First-principles data

Task: estimate the HSE06 on r2SCAN+rVV10 geometries result for 5-layer MoS2 with AbA BaB AcA CbC BcB stacking (site letters run upward through the stack, cations lowercase and anions uppercase) (remark: not checked against measurements).
Answer: site-averaged electrostatic potential difference φ_2 − φ_1 (layers indexed bottom to top) 6.7 mV, site-averaged electrostatic potential difference φ_3 − φ_2 (layers indexed bottom to top) -50.7 mV, site-averaged electrostatic potential difference φ_4 − φ_3 (layers indexed bottom to top) -52.3 mV and site-averaged electrostatic potential difference φ_5 − φ_4 (layers indexed bottom to top) -7.6 mV

Q: What does LDA give for a 5-layer stack of WS2 in AbA BaB AcA CbC BcB stacking (sites lettered from the bottom, anions in capitals) (remark: not checked against measurements)?
A: The site-averaged electrostatic potential difference φ_2 − φ_1 (layers indexed bottom to top) is 12.3 mV, the site-averaged electrostatic potential difference φ_3 − φ_2 (layers indexed bottom to top) is -78.0 mV, the site-averaged electrostatic potential difference φ_4 − φ_3 (layers indexed bottom to top) is -79.1 mV and the site-averaged electrostatic potential difference φ_5 − φ_4 (layers indexed bottom to top) is -13.1 mV.

Q: What does HSE06 on r2SCAN+rVV10 geometries give for a 5-layer stack of WSe2 in AbA CaC AbA CaC AcA stacking (sites lettered from the bottom, anions in capitals) (remark: not checked against measurements)?
A: The site-averaged electrostatic potential difference φ_2 − φ_1 (layers indexed bottom to top) is 51.0 mV, the site-averaged electrostatic potential difference φ_3 − φ_2 (layers indexed bottom to top) is -43.5 mV, the site-averaged electrostatic potential difference φ_4 − φ_3 (layers indexed bottom to top) is 43.9 mV and the site-averaged electrostatic potential difference φ_5 − φ_4 (layers indexed bottom to top) is -7.2 mV.

Q: What does optB86b-vdW give for a vdW stack of 5 MoSe2 monolayers ordered AbA/BcB/AbA/BcB/AbA from the bottom up (site letters run upward through the stack, cations lowercase and anions uppercase) (remark: not checked against measurements)?
A: The site-averaged electrostatic potential difference φ_2 − φ_1 (layers indexed bottom to top) is -39.4 mV, the site-averaged electrostatic potential difference φ_3 − φ_2 (layers indexed bottom to top) is 47.6 mV, the site-averaged electrostatic potential difference φ_4 − φ_3 (layers indexed bottom to top) is -47.6 mV and the site-averaged electrostatic potential difference φ_5 − φ_4 (layers indexed bottom to top) is 39.4 mV.

Task: estimate the LDA result for a 5-layer stack of BN in Ab Bc Ca Ac Cb stacking (site letters run upward through the stack, cations lowercase and anions uppercase) (remark: not checked against measurements).
Answer: site-averaged electrostatic potential difference φ_2 − φ_1 (layers indexed bottom to top) 163.6 mV, site-averaged electrostatic potential difference φ_3 − φ_2 (layers indexed bottom to top) 145.7 mV, site-averaged electrostatic potential difference φ_4 − φ_3 (layers indexed bottom to top) 7.0 mV and site-averaged electrostatic potential difference φ_5 − φ_4 (layers indexed bottom to top) 129.4 mV

Task: estimate the r2SCAN+rVV10 result for a 6-layer stack of InSe in AbbA BccB CaaC AbbA BccB CaaC stacking (site letters run upward through the stack, cations lowercase and anions uppercase) (remark: not checked against measurements).
Answer: site-averaged electrostatic potential difference φ_2 − φ_1 (layers indexed bottom to top) 13.0 mV, net electron transfer from layer 1 to the overlying layer 2 0.19 ×10¹² cm⁻², site-averaged electrostatic potential difference φ_3 − φ_2 (layers indexed bottom to top) 0.4 mV, net electron transfer from layer 2 to the overlying layer 3 0.27 ×10¹² cm⁻², site-averaged electrostatic potential difference φ_4 − φ_3 (layers indexed bottom to top) -0.3 mV and net electron transfer from layer 3 to the overlying layer 4 0.28 ×10¹² cm⁻²

Task: estimate the HSE06 on r2SCAN+rVV10 geometries result for a stack of α-In2Se3-type In2S3 (fourfold side up), α-In2Se3-type In2S3 (fourfold side down) and α-In2Se3-type In2S3 (fourfold side up) (bottom to top) in AcBbA BcCaB CbAaC stacking (sites lettered from the bottom, anions in capitals) (remark: not checked against measurements).
Answer: site-averaged electrostatic potential difference φ_2 − φ_1 (layers indexed bottom to top) 30.4 mV and site-averaged electrostatic potential difference φ_3 − φ_2 (layers indexed bottom to top) -18.3 mV